Computed values

With r2SCAN+rVV10, we obtain for a single Mo adatom on bare TiN(100) (remark: the program warned about an electronic state; functionals disagree on its spin) a nearest N neighbor distance at the minimum-energy binding site of 1.91 Å, a height h at the preferred adsorption site, above the top atom of the clean surface of 1.76 Å, a Bader charge at the most stable site of -0.14 e and an absolute Hirshfeld spin moment of the adatom at its most stable site of 1.67 μB.
Calculations on a single Cu adatom on clean AlN(10-10) with r2SCAN+rVV10 yield a nearest N neighbor distance at the minimum-energy binding site of 1.90 Å, a height h at the preferred adsorption site, above the top atom of the clean surface of 1.51 Å, a Bader charge at the most stable site of -0.11 e and an absolute Hirshfeld spin moment of the adatom at its most stable site of 0.54 μB.
With rev-vdW-DF2, we obtain for a single W atom adsorbed on the pristine β-Mo2N(001) surface a dTS(ad–N), shortest, lowest-barrier hop of 2.27 Å, a hTS of the easiest hop (zero at the clean surface's outermost atom) of 1.40 Å, a q_Bader(TS), lowest-barrier hop of 0.13 e and an absolute Hirshfeld spin moment of the adatom at the saddle point of the easiest hop of 0.00 μB.